DFT results

gaseous Mo(C4H6), name: (butadiene)molybdenum
functional: ωB97M-V//ωB97X-D3(BJ)
remark: a ground state's spin is unsure
weight of Mo-centered 4d orbitals in the vertical-ionization hole orbital: 79 %
weight of C-centered 2p orbitals in the vertical-ionization hole orbital: 18 %
RMS radius of the orbital vacated by vertical ionization: 1.5 Å

gaseous Mo(Me-amd)2, name: bis(N,N'-dimethylacetamidinato)molybdenum
functional: ωB97M-V//ωB97X-D3(BJ)
weight of Mo-centered 4d orbitals in the vertical-ionization hole orbital: 59 %
weight of N-centered 2p orbitals in the vertical-ionization hole orbital: 36 %
RMS radius of the orbital vacated by vertical ionization: 1.9 Å

gaseous Mo(allyl)(CO), name: (allyl)(carbonyl)molybdenum
functional: ωB97M-V//ωB97X-D3(BJ)
remark: a ground state's spin is unsure
weight of Mo-centered 4d orbitals in the vertical-ionization hole orbital: 72 %
weight of O-centered 2p orbitals in the vertical-ionization hole orbital: 14 %
weight of C-centered 2p orbitals in the vertical-ionization hole orbital: 11 %
RMS radius of the orbital vacated by vertical ionization: 1.6 Å

gaseous MoF(OH), name: fluoro(hydroxo)molybdenum
functional: ωB97M-V//ωB97X-D3(BJ)
weight of Mo-centered 4d orbitals in the vertical-ionization hole orbital: 45 %
weight of Mo-centered 5s orbitals in the vertical-ionization hole orbital: 37 %
weight of O-centered 2p orbitals in the vertical-ionization hole orbital: 8 %
vacated-MO fraction outside the free atoms' occupied AO shells (vertical ionization): 7 %
RMS radius of the orbital vacated by vertical ionization: 1.6 Å

gaseous MoOCl3, name: trichlorooxomolybdenum
functional: ωB97M-V//ωB97X-D3(BJ)
weight of Mo-centered 4d orbitals in the vertical-ionization hole orbital: 58 %
weight of Cl-centered 3p orbitals in the vertical-ionization hole orbital: 35 %
RMS radius of the orbital vacated by vertical ionization: 1.7 Å

gaseous Mo(CO)5(N2), name: pentacarbonyl(dinitrogen)molybdenum
functional: ωB97M-V//ωB97X-D3(BJ)
weight of Mo-centered 4d orbitals in the vertical-ionization hole orbital: 67 %
weight of O-centered 2p orbitals in the vertical-ionization hole orbital: 16 %
weight of C-centered 2p orbitals in the vertical-ionization hole orbital: 10 %
weight of N-centered 2p orbitals in the vertical-ionization hole orbital: 4 %
RMS radius of the orbital vacated by vertical ionization: 1.9 Å

gaseous MoH(CO)4, name: tetracarbonylhydridomolybdenum
functional: ωB97M-V//ωB97X-D3(BJ)
remark: spin-contaminated
weight of Mo-centered 4d orbitals in the vertical-ionization hole orbital: 63 %
weight of C-centered 2p orbitals in the vertical-ionization hole orbital: 16 %
weight of O-centered 2p orbitals in the vertical-ionization hole orbital: 12 %
weight of C-centered 2s orbitals in the vertical-ionization hole orbital: 5 %
RMS radius of the orbital vacated by vertical ionization: 1.8 Å

gaseous Mo(EtCp)(NO), name: (ethylcyclopentadienyl)(nitrosyl)molybdenum
functional: ωB97M-V//ωB97X-D3(BJ)
remark: a ground state's spin is unsure; spin-contaminated
weight of Mo-centered 4d orbitals in the vertical-ionization hole orbital: 41 %
weight of C-centered 2p orbitals in the vertical-ionization hole orbital: 24 %
weight of O-centered 2p orbitals in the vertical-ionization hole orbital: 17 %
weight of N-centered 2p orbitals in the vertical-ionization hole orbital: 13 %
vacated-MO fraction outside the free atoms' occupied AO shells (vertical ionization): 5 %
RMS radius of the orbital vacated by vertical ionization: 2.0 Å

gaseous Mo(CO)(CNMe), name: carbonyl(methyl isocyanide)molybdenum
functional: ωB97M-V//ωB97X-D3(BJ)
remark: a ground state's spin is unsure
weight of Mo-centered 4d orbitals in the vertical-ionization hole orbital: 71 %
weight of O-centered 2p orbitals in the vertical-ionization hole orbital: 14 %
weight of C-centered 2p orbitals in the vertical-ionization hole orbital: 10 %
RMS radius of the orbital vacated by vertical ionization: 1.6 Å